Simulation summary

| crystal | case | functional | remark | result |
|---|---|---|---|---|
| the reaction SiH4* + Br* → SiH3* + HBr* on Si-terminated tetragonal MoSi2(112) precovered with 6.5 Br per nm² | 1.24 nm² cell | optB88-vdW//rev-vdW-DF2 | not checked against measurements; the surface itself rearranges; the layer rearranges into a higher form than its reference, and a lower one may exist; the layer has a lower arrangement that the search missed | reaction energy for separately adsorbed reactants and products 1.07 eV |
| the reaction NH3* → NH2* + H* on Ru(0001) precovered with 2.9 CH2CHCH2 per nm² | 1.02 nm² cell | RPBE//rev-vdW-DF2 | not checked against measurements | reaction energy for separately adsorbed reactants and products -0.15 eV |
| surface reaction Co(tmeda)Cl$_{2}$(a) + SiH$_{3}$(a) → Co(tmeda)Cl(a) + SiH$_{3}$Cl(a) on a slab of Co/Si-terminated CoSi$_{2}$(110) | tmeda: tetramethylethylenediamine | RPBE//rev-vdW-DF2 | this method puts whole depositions too far uphill | reaction energy for separately adsorbed reactants and products -0.09 eV |
| (100) surface of δ-ZnCl$_{2}$ | ligand transfer Cl* + Sn(acac)2 → acac* + SnCl(acac), which hands acac to a top Zn atom (originally bonded to 4 Cl), surface area of 1.82 nm² per cell | r²SCAN+rVV10 | not checked against measurements; the product has a lower form | ΔE$_{rxn}$ (separated reactants → separated products) 0.34 eV |
| Al$_{2}$O$_{3}$(1$\bar{1}$02) (α phase, clean surface) | etch step *Al + *OH + HF(g) → *Al-F + H2O(g) (HF turning OH into H2O; once the site has reacted with 1 HF), simulation cell of 1.22 nm² | r²SCAN+rVV10 | not checked against measurements; other bonds change too | overall reaction energy at the best site identified (reactants and products both separated) 0.08 eV |
| SiHCl$_{3}$* → SiHCl$_{2}$* + Cl* step on PtSi(011) with Si termination, axes b < a < c, and 17.7 Pt per nm² preadsorbed | in-plane cell area 1.58 nm² | r²SCAN+rVV10//rev-vdW-DF2 | not checked against measurements; an adsorbed state may be short-lived; it may split as it lands | reaction energy for separately adsorbed reactants and products -0.95 eV |
| the reaction SiHF* → SiF* + H* on Ni/Si-terminated NiSi(010) (axes b < a < c) | - | RPBE//rev-vdW-DF2 | not checked against measurements | reaction energy for separately adsorbed reactants and products -0.31 eV |
| reaction CH$_{2}$CHCHCH$_{2}$* + O* → CH$_{2}$CHCHCH* + OH* on the Ir(100) surface | - | RPBE//rev-vdW-DF2 | not checked against measurements | reaction energy for separately adsorbed reactants and products -0.24 eV |
| H-precovered Si$_{0.75}$Ge$_{0.25}$(001)-(2×1), reaction site excepted | reaction Ge2H6(g) → GeH3* + GeH3* (dissociative adsorption) at the two atoms of one dimer (bare Si and bare Si), A = 2.41 nm² per surface cell | HSE06-D3(BJ)//r²SCAN+rVV10 with a ωB97M-V cluster correction | not checked against measurements; one random arrangement of the alloy; other bonds change too; the product isn't quite the equation's | overall reaction energy, from the separated reactants to the product -1.41 eV |
| Al(CH$_{3}$CH(CH$_{2}$)CH$_{3}$)2* + ZrI$_{4}$* → Al(CH$_{3}$CH(CH$_{2}$)CH$_{3}$)2I* + ZrI$_{3}$* on Al-terminated D0_23 ZrAl$_{3}$(110) | - | RPBE//rev-vdW-DF2 | this method puts whole depositions too far uphill | reaction energy for separately adsorbed reactants and products 0.24 eV |
| SiH$_{3}$CH$_{3}$* → SiH$_{2}$CH$_{3}$* + H* on a RuSi(110) slab (CsCl type, Ru/Si-terminated) with a preadsorbed Si coverage of 14.4 nm⁻² | in-plane cell area 0.97 nm² | r²SCAN+rVV10//rev-vdW-DF2 | not checked against measurements; the surface itself rearranges | reaction energy for separately adsorbed reactants and products -0.31 eV |
| reaction Cu(iPr-amd)* + H* → Cu* + HiPr-amd* on Al/Cu-terminated η2-CuAl(001) (axes b < c < a) | HiPr-amd: N,N'-diisopropylacetamidine, iPr-amd: N,N'-diisopropylacetamidinate | optB88-vdW//rev-vdW-DF2 | this method puts whole depositions too far uphill | reaction energy for separately adsorbed reactants and products 0.17 eV |
| reaction Mo(HN(CH3)2)(N(CH3)2)3(NH2)* → Mo(N(CH3)2)3(NH2)* + HN(CH3)2* on Mo/N-terminated β-Mo2N(001) | - | optB88-vdW//rev-vdW-DF2 | this method puts whole depositions too far uphill | reaction energy for separately adsorbed reactants and products -1.15 eV |
| otherwise clean Ge(001)-2×1 | reaction Cl* + H* → HCl(g) (recombinative desorption) at facing atoms of two dimer rows (Ge-Cl and Sn-H), 2.56 nm² cell | RPBE//r²SCAN+rVV10 | not checked against measurements | reaction energy to the separated products 0.63 eV; ΔE$_{r}$ to the adsorbed product state, prior to desorption 0.64 eV; ΔE$_{des}$ of the gaseous product -0.01 eV |
| H-terminated Ge(100)-(2×1) (one H per dimer atom) | etch step F2(g) → F (on a further Ge) + F (on the site's own Ge), with none of the surface's bonds parted, though Ge-Ge is stretched to 3.0 Å (the first reaction of F2 near the Ge-Ge back bond of (*Ge)2(*GeH)GeH), simulation cell of 1.28 nm² | RPBE//r²SCAN+rVV10 | not checked against measurements | energy of the product state with respect to the non-interacting reactants -3.96 eV |
| amorphous SiOCN with 11 at.% H (Si$_{40}$O$_{40}$N$_{18}$C$_{10}$H$_{14}$ model) | reaction Si-C + HBr → Si-Br + H-C of one molecule with one Si-C bond, attack on one representative Si center with 2 O, 1 N and 1 C neighbors, breaking its 1.88 Å bond to C with 2 H and 2 Si neighbors at 106°, 106° and 129° to that bond | rev-vdW-DF2 on r²SCAN+rVV10 geometries | the same calculation in r2SCAN+rVV10 missed its lab check on reaction energies; the glass is a bond-switching model | overall reaction energy from the free gas molecule and guest-free glass to the product (negative if downhill) 1.10 eV |